InAg6SrBa (space group P3m1)
functional: OFR2
formation energy: -0.21 eV per atom

Al2Ni2Y (space group I4/mmm), (100) face, 6.0 Å thin film
functional: DFT-r2SCAN
remark: doubtful
density of states within about 0.2 eV of the Fermi level: 0.719 states/eV per atom